Formula & Space group & System & Method & Remark & Result & expt. \\
\hline
VMn$_2$ & C2/m & in the VMo$_2$ lattice & SevenNet-0 (machine-learned potential) & without LO-TO splitting & ω$_{max}$(Γ) 221 cm-1 & - \\
KInC$_2$O$_6$ & R-3 & ε$_{biax}$ = +0.8% in the (0001) plane & r2SCAN & - & calculated minimum direct energy gap 4.706 eV & - \\
CrSi$_2$ & P4/mmm & - & r2SCAN & not the ground state & calculated E$_g$ 0.00 eV & CrSi2 (C40, P6222): band gap = 0.35 eV (single crystal) \\
Sr$_2$CuO$_3$ & Immm & -1% uniaxial strain parallel to [001] & PET-MAD-S 1.6 (machine-learned potential) & - & lowest zone-center optical phonon frequency (negative if imaginary) 120.8 cm-1 & - \\
Ru$_5$Al & P-62m & in the Cu$_5$Al lattice & PBEsol & - & electronic density of states near the Fermi level (within about 0.2 eV) 1.061 states/eV per atom; isotropically averaged Drude plasma energy 5.019 eV; basal-plane Drude plasma energy ħω_p 5.122 eV; unscreened plasma frequency along c 4.806 eV; orientation-averaged ρλ product 7.499 10⁻¹⁶ Ω m²; (ρλ)_ab 7.434 10⁻¹⁶ Ω m² & - \\
GaPSSe$_3$ & P1 & in the AlPSSe$_3$ lattice & HSE06 & - & calculated E$_g$ 2.61 eV & - \\
CdAlPSe & R3m & - & B3PW91 & - & calculated E$_g$ 2.68 eV & - \\
Ba$_3$Ti$_2$S$_6$ & I4/mmm & ε$_{biax}$ = +1% in the (001) plane & MACE-MPA-0 (machine-learned potential) & - & lowest zone-center optical phonon frequency (negative if imaginary) 42.03 cm-1 & - \\
Ag$_2$CdSiSe$_3$Te & Cm & ε$_{biax}$ = -3% in the (100) plane & r2SCAN & without LO-TO splitting & ω$_{max}$(Γ) 418 cm-1 & - \\
PbCl2-type CaCl$_2$ & - & - & PBEsol & - & average ε$_∞$ 3.514; directionally averaged long-wavelength refractive index 1.875 & CaCl2 (hydrophilite, Pnnm): refractive index = 1.605 (at 589 nm) \\
Ba3OTe2 & P-3m1 & - & OFR2 & - & hole effective mass (harmonic mean over directions) 0.472 mₑ & - \\
ordered In$_{0.25}$Ga$_{0.75}$P$_{0.75}$Sb$_{0.25}$ & R3m & - & GFN1-xTB (tight binding) & - & average volume per atom 24.4 Å3/atom & - \\
Rh$_2$ZnIn & P4/mmm & - & HSE06 & - & lowest zone-center optical phonon frequency (negative if imaginary) 135.6 cm-1 & - \\
FeAlGa & Fdd2 & - & SOGGA & - & average volume per atom 12.5 Å3/atom & - \\
cubic perovskite SrNiO$_3$ & - & - & PBEsol+U & doubtful & net spin moment 0.00 Bohr magnetons per atom & - \\
V$_2$NbMoSi$_4$ & Pmm2 & - & PBEsol & - & electronic density of states near the Fermi level (within about 0.2 eV) 0.611 states/eV per atom; G$_H$ 56.18 GPa; VRH Young's modulus 152.9 GPa; isotropic Poisson ratio (VRH) 0.361; longitudinal wave velocity of the polycrystalline aggregate 6.567 km s⁻¹; v$_t$ (polycrystal) 3.062 km s⁻¹ & - \\
K$_2$NbAsO$_6$ & Fm-3m & - & PET-OMAD-S (machine-learned potential) & - & longitudinal wave velocity of the polycrystalline aggregate 8.412 km s⁻¹; v$_t$ (polycrystal) 5.124 km s⁻¹; θ$_D$ from the mean sound velocity 745.3 K & - \\
Ga$_2$Al$_3$O$_8$ & C2/m & ε$_{biax}$ = +2% in the (010) plane & PBEsol & - & calculated E$_g$ 0.00 eV & - \\
Sc$_2$HfInC & P4/mmm & +1% uniaxial strain parallel to [110] & r2SCAN & without LO-TO splitting & ω$_{max}$(Γ) 538 cm-1 & - \\
PtB & Pnma & - & WC & - & electronic density of states near the Fermi level (within about 0.2 eV) 0.182 states/eV per atom & - \\
TaRh$_4$Al$_5$ & P4/mmm & in the TaNi$_4$Al$_5$ lattice & mBEEF & - & electronic density of states near the Fermi level (within about 0.2 eV) 0.278 states/eV per atom & - \\
SbSeO & I4/mmm & - & HSE06 & - & average volume per atom 19.0 Å3/atom & - \\
RuPtNiAl$_3$ & P4mm & - & r²SCAN+rVV10 & - & average volume per atom 13.0 Å3/atom & - \\
PtPbS$_2$Se & C2/m & - & HSE06 & doubtful & calculated E$_g$ 0.44 eV & - \\